First-principles data

formula  space group  system  theory  result
Ti2ZrHfAs2  I4mm  pressure: 2.5 GPa  TPSS  density of states within about 0.2 eV of the Fermi level 0.497 states/eV per atom
Rh2Al2Sn  P-3m1  on the lattice of Rh2In2Sn  r2SCAN  density of states within about 0.2 eV of the Fermi level 0.452 states/eV per atom
FeGeO3  Pmma  using the CuGeO3 cell parameters  LDA  density of states within about 0.2 eV of the Fermi level 0.854 states/eV per atom; spin polarisation near the Fermi level -84.35 %; largest spin moment on one atom 3.502 μB
Mo2SiGe3  C2  -  LDA  density of states within about 0.2 eV of the Fermi level 0.235 states/eV per atom
TiTaNi2Si2  Amm2  -  TM  density of states within about 0.2 eV of the Fermi level 0.610 states/eV per atom
Zr3ZnGa3Ge2  P-62m  -  AM05  density of states within about 0.2 eV of the Fermi level 0.527 states/eV per atom
Pd3WTi2Ge3  Amm2  -  HSE03  density of states within about 0.2 eV of the Fermi level 0.543 states/eV per atom
GaInNSb  Pmn2_1  -  HISS  density of states within about 0.2 eV of the Fermi level 0.080 states/eV per atom
Ni2TiLaGe2  P-3m1  -  r2SCAN  density of states within about 0.2 eV of the Fermi level 0.588 states/eV per atom; Drude plasma energy (mean over directions) 3.139 eV; Drude plasma energy (in the basal plane) 3.051 eV; Drude plasma energy (along c) 3.310 eV; resistivity times mean free path, ρλ (mean over directions) 18.15 10⁻¹⁶ Ω m²; resistivity times mean free path, ρλ (in the basal plane) 18.66 10⁻¹⁶ Ω m²
GaZr4N3  Pm-3m  -  PBEsol  density of states within about 0.2 eV of the Fermi level 0.361 states/eV per atom; shear modulus (Hill average) 112.8 GPa; Young's modulus (Hill average) 284.8 GPa; elastic constant C11 424.1 GPa; elastic constant C12 87.00 GPa; elastic constant C44 85.81 GPa
Cu2AgPd3  P-3m1  -  MS0  density of states within about 0.2 eV of the Fermi level 0.500 states/eV per atom
HfNiBi  F-43m  +3% biaxial strain in the (110) plane, other dimensions held  WC  density of states within about 0.2 eV of the Fermi level 0.645 states/eV per atom; mean Fermi velocity 4.422 10⁵ m/s
V2NbHfC4  Pmm2  using the HfNbTi2C4 cell parameters  r2SCAN+SOC  density of states within about 0.2 eV of the Fermi level 0.428 states/eV per atom
YLaAg  Cmcm  using the MgLaY cell parameters  PBEsol  density of states within about 0.2 eV of the Fermi level 1.224 states/eV per atom
BaPdZn2  R-3m  +3.6% biaxial strain in the (0001) plane, other dimensions held  HSE06  density of states within about 0.2 eV of the Fermi level 0.482 states/eV per atom; mean Fermi velocity 6.223 10⁵ m/s; energy relative to the unstrained cell 26.45 meV/atom; mean in-plane stress, positive in tension 4.429 GPa
ZrYTe  P4/nmm  -  PBEsol  density of states within about 0.2 eV of the Fermi level 0.538 states/eV per atom; Drude plasma energy (mean over directions) 3.504 eV; Drude plasma energy (in the basal plane) 3.995 eV; Drude plasma energy (along c) 2.216 eV; resistivity times mean free path, ρλ (mean over directions) 20.45 10⁻¹⁶ Ω m²; resistivity times mean free path, ρλ (in the basal plane) 16.64 10⁻¹⁶ Ω m²
Zr2VAl3  R-3m  -1.2% uniaxial strain along [0001]  HSE06  density of states within about 0.2 eV of the Fermi level 0.411 states/eV per atom; spin polarisation near the Fermi level 12.79 %; largest spin moment on one atom 1.983 μB
AlCrMn  P4/nmm  -  HSE06  density of states within about 0.2 eV of the Fermi level 0.588 states/eV per atom; shear modulus (Hill average) 141.6 GPa; Young's modulus (Hill average) 345.3 GPa; elastic constant C11 408.6 GPa; elastic constant C12 84.27 GPa; elastic constant C13 131.8 GPa
In2Ni3Te2  R-3m  -  LDA  density of states within about 0.2 eV of the Fermi level 0.542 states/eV per atom
φ-In2Ag  I4/mcm  pressure: 2 GPa  BEEF-vdW  density of states within about 0.2 eV of the Fermi level 0.420 states/eV per atom
CdI2-type TiTe2  -  +0.5% [1-100] uniaxial strain  r2SCAN+D3(BJ)  density of states within about 0.2 eV of the Fermi level 0.428 states/eV per atom; mean Fermi velocity 3.961 10⁵ m/s; energy relative to the unstrained cell 0.110 meV/atom; uniaxial stress, positive in tension 0.354 GPa
Ga2AuPt3Mg4  C2  (001) in-plane biaxial strain of +3%, no out-of-plane cell relaxation  PBEsol  density of states within about 0.2 eV of the Fermi level 0.320 states/eV per atom; energy relative to the unstrained cell 23.15 meV/atom; mean in-plane stress, positive in tension 6.499 GPa
NiSr2O3  Immm  -  LDA  density of states within about 0.2 eV of the Fermi level 0.428 states/eV per atom; spin polarisation near the Fermi level -27.98 %; largest spin moment on one atom 0.152 μB
Zr2OS  P6_3/mmc  -  HSE06  density of states within about 0.2 eV of the Fermi level 0.284 states/eV per atom